We ran LAK on r2SCAN geometries on an O atom (bonded to 2 In and 2 Ga; 2.71 Å from the defect) at interstitial H (charge +1; as a hydroxyl; nearest metals Ga at 2.4 Å, Ga at 2.4 Å, Ga at 3.0 Å, Ga at 3.1 Å and In at 3.4 Å) in a-In-Ga-O (cation ratio In:Ga = 1:2) (remark: such values missed their lab check; a learned potential made the glass) and found that its C_Q (e²qQ/h) of ¹⁷O is -1.89 MHz. When Ge:Cd (Fd-3m, 3.12 at.% substitutional, N_Cd = 1.4×10²¹ cm⁻³) (periodically repeated neutral dopants, lattice constants fixed at the undoped r2SCAN values, no SOC, L-point conduction band edge) is calculated with r²SCAN (remark: the same calculation in HSE06 missed its lab check), the Moss–Burstein shift from rigid-band doping of the pure host to the same hole concentration is 1.310 eV, the conductivity effective mass of the undoped host with the same number of holes in the rigid-band model is 0.359 m_0 and the unscreened free-carrier plasma energy from rigid emptying of the undoped host's valence bands to the same hole concentration is 3.24 eV. When a Ga atom (bonded to 5 O at 1.85 to 2.24 Å) in a-Ga-Zn-O (cation ratio Ga:Zn = 2:1) (pristine, quenched model 6) is calculated with r2SCAN with semicore states (remark: such values missed their lab check; a learned potential made the glass), the ⁷¹Ga C_Q is -15.8 MHz. We ran ωB97M-V/SMD//B3LYP-D4 on the aqueous cleavage of the Hf-O bond of Hf(OH)3-OHf(OH)3 (a cluster model of HfO2) by oxalic acid (3 further explicit waters, etchant at 1 mol/L, a path on which the metal first binds the new group) (remark: this method missed its lab check; the metal has fewer neighbors than in many solids, so may react far more easily than its film; the metal may hold too few waters; ωB97M-V's barriers on metals are below measured ones; forms with a further bridge, which can be much lower, were left out) and found that its gas-phase electronic contribution to the activation free energy at 25 °C is 34.5 kJ mol⁻¹, its implicit solvation contribution to the free energy barrier at 25 °C is 16.3 kJ mol⁻¹, its zero-point correction to the Gibbs free energy barrier at 25 °C is -2.7 kJ mol⁻¹, its finite-temperature enthalpy correction to the Gibbs free energy barrier (without ZPVE) at 25 °C is -3.5 kJ mol⁻¹ and its entropic contribution (−TΔS‡) to the Gibbs free energy of activation at 25 °C is 8.9 kJ mol⁻¹. When the Mo–(CH3)3CN bond scission step Mo((CH3)3CN)2(N(CH3)2)2* → Mo((CH3)3CN)(N(CH3)2)2* + (CH3)3CN* on an Mo(321) surface carrying 7.8 H atoms nm⁻² (1.67 nm² of surface per periodic cell) is calculated with harmonic transition-state theory on RPBE//rev-vdW-DF2 (remark: may be too fast, as any rise to the separated fragments isn't counted), the log10(s_r) at 300 °C, with s_r the reactive sticking coefficient without blocking by the layer is -12.4. We ran r2SCAN with HSE06 band edges on Fe_i in ordered Hf0.5Zr0.5O2 in P21, #4 (ordered alloy) (remark: a lower state may be missing; such peaks were too low in GaN) and found that its emission peak energy for radiative electron capture in charge state +3 is 2.66 eV. When Cl on C's site next to interstitial F in 4H-SiC in P63mc (4H polytype, charge -1, spin 1/2, on the hexagonal site of C, about C1 symmetry) is calculated with r2SCAN on HSE06 geometries, the total carbon spin population is 0.29 electrons, the total chlorine spin population is 0.02 electrons, the total fluorine spin population is 0.00 electrons and the total silicon spin population is 0.68 electrons. When the aqueous reaction HBr + Cd(OH)(TeH)(H2O)2 → CdBr(OH)(H2O)2 + TeH2 (undissociated molecules at 1 mol/L in pure water, no explicit solvent) is calculated with ωB97M-V/C-PCM//B3LYP-D4 (remark: checked against only a few measurements), the reaction Gibbs energy Δ_rG at 25 °C is -28.5 kJ mol⁻¹. We ran r2SCAN+rVV10 on a shorted capacitor of wurtzite Zn0.67Mg0.33O (0001) between Ta(110) electrodes (8 cation planes thick, ordered alloy with zigzag chains of the rarer cation, bcc Ta strained to fit the film, single domain, planes counted from the interface that the polarization points away from) (remark: not checked against measurements; an interface reacted) and found that its PDOS of cation plane 1 at the Fermi level is 0.054 per eV per cation, its PDOS of cation plane 2 at the Fermi level is 0.0079 per eV per cation, its PDOS of cation plane 3 at the Fermi level is 0.0058 per eV per cation, its PDOS of cation plane 4 at the Fermi level is 0.0056 per eV per cation, its PDOS of cation plane 5 at the Fermi level is 0.0047 per eV per cation and its PDOS of cation plane 6 at the Fermi level is 0.0048 per eV per cation. When an O atom (neighbours Zn at 1.98 Å (which has 5 O), Zn at 2.02 Å (4 O), In at 2.20 Å (6 O), In at 2.33 Å (5 O)) in amorphous In-Ga-Zn-O (In:Ga:Zn = 5:1:6) (sample 5, generated by quenching, no defect introduced, smeared by 1 eV, energy axis anchored to the peak position measured for ZnO) is calculated with r2SCAN with half a core hole (remark: not checked against measurements; a learned potential made the glass), the cross section at the 1st of 5 maxima in the O K-edge NEXAFS spectrum is 1.31 Mb, the peak absorption cross section at the oxygen K edge (2nd peak out of 5) is 1.07 Mb, the oxygen K-edge X-ray absorption cross section at peak 3 of 5 is 0.52 Mb, the oxygen K-edge X-ray absorption cross section at peak 4 of 5 is 0.50 Mb and the oxygen K-edge X-ray absorption cross section at peak 5 of 5 is 0.39 Mb. When Ca on Ga's site next to Cd on Ga's site in wurtzite GaN in P63mc (charge -1, spin 1/2, about Cs symmetry, nucleus: Ca with 4 N at 2.21 to 2.25 Å, part of the defect, 2.24 Å from the atom with the most spin) is calculated with PBEsol on HSE06 geometries, the ⁴³Ca nuclear quadrupole coupling constant is -1.54 MHz and the integrated spin magnetization in the atom's Voronoi volume is 0.030 electrons. We ran DD-PBE0 on HSE06 geometries on the (Al_Si–Se_Si) defect complex in diamond cubic Si (charge 0, spin 1/2, about C3v symmetry, nucleus: Si with 4 Si at 2.36 Å, 3.7 Å from the atom with the most spin, mean of 6 alike) (remark: probably depends on the cell's size) and found that its integrated spin magnetization in the atom's Voronoi volume is 0.013 electrons. We ran GGA-PBEsol on Co diffusion along the coincidence interface of Cu(111) with N-terminated WC-type TaN(0001) (4:3 supercell match, relative rotation 30°, with the strain (-0.6% and -0.6%) applied to TaN) (remark: the same calculation in r2SCAN missed its lab check; an idealized interface) and found that its diffusion activation energy along [-101], including any defect formation is 1.59 eV, its diffusion activation energy along [1-21], including any defect formation is 1.59 eV, its activation energy in the easiest direction minus the bulk value is -0.77 eV and its Q_gb − Q_v + E_seg (minimum over directions, E_seg < 0 for segregation) is -1.25 eV. When layered hexagonal ZnO alloyed with Ca (8.33% of the cation sublattice), flat layers imposed (epitaxially strained to the (0001) plane of the wurtzite phase at +2% biaxial strain, single Zn44Ca4O48 SQS) is calculated with LDA (remark: not checked against measurements), the a-axis lattice constant is 3.295 Å and the cell parameter c is 4.666 Å. We ran HISS on Tc on Al's site in α-Al2O3 in R-3c (net spin 2 μB at charge +2 and 3 μB at charge +1) (remark: such barriers missed their lab check, and real ones can be far lower) and found that its classical hole capture barrier at charge +1 from the configuration coordinate diagram is 0.00 eV and its non-radiative hole-capture barrier by Marcus theory, starting from charge state +1 is 0.00 eV. When the reaction SiH3CH3(g) + H* → SiH2CH3* + H2(g) (exchange with a surface group; the two bonds swap partners) at a surface Ge atom on Ge(111) surface with H termination (cell cross-section 1.25 nm² parallel to the surface) is calculated with transition-state theory on rev-vdW-DF2//r2SCAN+rVV10 (remark: not checked against measurements), the log10 of the reaction rate per free site in s⁻¹ from the gas at 1 Torr and 300 °C is -15.1, the log10 of the reaction rate per free site in s⁻¹ from the gas at 1 Torr and 400 °C is -12.4, the log10 of the reaction rate per free site in s⁻¹ from the gas at 1 Torr and 500 °C is -10.4 and the log10 of the rate constant in s⁻¹ from the adsorbed state at 300 °C is -6.6.